Simulation summary

r²SCAN+rVV10 predicts that Ba8As5H [I-4] has a mean Bader charge (Ba) of 1.26 e, a mean Bader charge (As) of -1.86 e and a mean Bader charge (H) of -0.79 e. DFT (r2SCAN) predicts that Sc3Ga4 [Immm] has a mean Bader charge (Sc) of 1.40 e and a mean Bader charge (Ga) of -1.05 e. DFT (r2SCAN) gives Ruddlesden-Popper Sr2ZrO4 [I4/mmm] a mean Bader charge (Sr) of 1.60 e, a mean Bader charge (Zr) of 2.62 e and a mean Bader charge (O) of -1.46 e. DFT (r2SCAN) predicts that Ir1 La1 P1 Rh1 Sn1 [P4/nmm] has a mean Bader charge (La) of 1.58 e, a mean Bader charge (Rh) of -0.94 e, a mean Bader charge (Ir) of -0.46 e, a mean Bader charge (Sn) of 0.08 e and a mean Bader charge (P) of -0.26 e.